Computed values

Formula & Case & Method & Remark & D_0 [eV] \\
\hline
gas-phase dissociation AsMe2(NCO) → AsMe2 + NCO & - & CCSD(T)//ωB97X-D3(BJ) & not checked against measurements & 3.54 \\
unimolecular gas-phase decomposition of Si(NC4H8) to Si + NC4H8 & ligand: pyrrolidino & PBE0-D3(BJ)//ωB97X-D3(BJ) & not checked against measurements & 3.80 \\
the gas-phase dissociation TaH2F3 → TaH2F2 + F & - & r2SCAN-D4//ωB97X-D3(BJ) & not checked against measurements & 5.94 \\
the gas-phase dissociation SiH2(OSiMe3) → SiH2 + OSiMe3 & - & r2SCAN-D4//ωB97X-D3(BJ) & not checked against measurements & 4.64 \\
the gas-phase dissociation GaHCl → GaCl + H & - & CCSD(T)//ωB97X-D3(BJ) & not checked against measurements & 0.93 \\
gas-phase dissociation Ru(CO)4(thf) → Ru(CO)4 + THF & thf: tetrahydrofuran & PBE0-D3(BJ)//ωB97X-D3(BJ) & not checked against measurements & 0.60 \\
the gas-phase dissociation SiMe2I → SiMe2 + I & - & r2SCAN-D4//ωB97X-D3(BJ) & not checked against measurements & 2.68 \\
gas-phase dissociation InCl2(OEt) → InCl(OEt) + Cl & - & CCSD(T)//ωB97X-D3(BJ) & not checked against measurements & 3.74 \\
reaction OsOCl(g) → OsO(g) + Cl(g) & - & CCSD(T)//ωB97X-D3(BJ) & not checked against measurements; some of this molecule's thresholds have a large triples correction; a ground state's spin is unsure; lacks the spin-orbit correction & 4.40 \\
gas-phase dissociation V(iPr)Cl3 → V(iPr)Cl2 + Cl & - & PBE0-D3(BJ)//ωB97X-D3(BJ) & not checked against measurements & 3.39 \\
reaction SnF4(OH2)(g) → SnF4(g) + H2O(g) & - & ωB97M-V//ωB97X-D3(BJ) & not checked against measurements & 0.72 \\
reaction SnCl2(AsH3)(g) → SnCl2(g) + AsH3(g) & - & CCSD(T)//ωB97X-D3(BJ) & not checked against measurements & 0.30 \\
reaction C2F(g) → CF(g) + C(g) & parent molecule: fluoroethynyl radical & CCSD(T)//ωB97X-D3(BJ) & not checked against measurements & 5.11 \\
gas-phase dissociation WOCl4(OMe2) → WCl4(OMe2) + O & - & r2SCAN-D4//ωB97X-D3(BJ) & not checked against measurements & 6.29 \\
reaction MoCl4Br(g) → MoCl3Br(g) + Cl(g) & - & r2SCAN-D4//ωB97X-D3(BJ) & not checked against measurements & 2.08 \\
gas-phase dissociation Zr(SiMe3)Cl3 → ZrCl3 + SiMe3 & - & PBE0-D3(BJ)//ωB97X-D3(BJ) & not checked against measurements & 2.37 \\